Simulation summary

formula & space group & system & method & result \\
\hline
Ba$_{2}$Mg$_{3}$GeSb$_{2}$ & P6$_{3}$/mmc & gap: HSE06, wavelength: 589, thickness: 50 & an independent-particle absorption spectrum (r²SCAN, shifted to HSE06's gap) & calculated offset of the absorption edge above E$_{g}$ 0.42 eV; n(589 nm) 3.29; birefringence at 589 nm 0.361 \\
Ge$_{2}$SCl$_{2}$ & Cmcm & gap: own, wavelength: 589, thickness: 500 & DFT (r2SCAN) & calculated offset of the absorption edge above E$_{g}$ 0.00 eV; calculated Kane energy at the minimum direct band gap 3.00 eV; polarization anisotropy of the absorption onset 2.54 eV; optical absorption coefficient α at 589 nm 17.12 per μm; theoretical maximum solar cell efficiency for a film 500 nm thick 22.0 %; n(589 nm) 2.64 \\
Hg$_{2}$In$_{4}$SeS$_{7}$ & R3m & gap: HSE06, wavelength: 589, thickness: 500 & an independent-particle absorption spectrum (r²SCAN, shifted to HSE06's gap) & calculated offset of the absorption edge above E$_{g}$ 0.26 eV; polarization anisotropy of the absorption onset 0.08 eV; optical absorption coefficient α at 589 nm 5.41 per μm; theoretical maximum solar cell efficiency for a film 500 nm thick 25.6 %; n(589 nm) 3.01; birefringence at 589 nm 0.044 \\
Tl$_{2}$SrCl$_{4}$ (thallium strontium chloride) & I4/mmm & gap: HSE06, wavelength: 589, thickness: 500 & an independent-particle absorption spectrum (r²SCAN+rVV10, shifted to HSE06's gap) & calculated offset of the absorption edge above E$_{g}$ 0.45 eV; polarization anisotropy of the absorption onset 0.34 eV; optical absorption coefficient α at 589 nm 0.00 per μm; theoretical maximum solar cell efficiency for a film 500 nm thick 0.0 %; n(589 nm) 2.06; birefringence at 589 nm 0.024 \\